{"formula": "GaAlO3", "sg": "#148", "xc": "LDA", "mean atomic volume [Å3/atom]": 9}
{"formula": "CaCAs2", "sg": "#166", "xc": "LDA", "lowest zone-centre optic mode frequency (negative when imaginary) [cm-1]": 96.27}
{"formula": "HfSi2GeO8", "sg": "#35", "case": "at 3 GPa", "xc": "HSE06", "calculated VBM–CBM gap [eV]": 4.7}
{"formula": "CaTiSb2", "sg": "R3m", "xc": "AM05", "remark": "without LO-TO splitting", "highest Γ-point phonon frequency [cm-1]": 226}